trigonal Hf$_2$TiNb$_3$N$_6$ in #156, -1.5% axial strain in the [11$\bar{2}$0] direction
functional: PET-OMAD-S (machine-learned potential)
volume: 10.5 Å³/atom

cubic Rb2SiF6 in Fm-3m, -0.5% uniaxial strain along [001]
functional: DFT-PBE
volume: 17.9 Å³/atom